DFT results

compound & space group & system & functional & result \\
\hline
MnRu (100) surface & Pm-3m, No. 221 & Mn termination above Ru & DFT (r2SCAN) & work function φ 3.60 eV \\
AgF2O6S2 (100) surface & P2_1/c, No. 14 & O termination above SO, from the bulk band edges & DFT (r2SCAN) & valence band maximum below the vacuum level 8.56 eV \\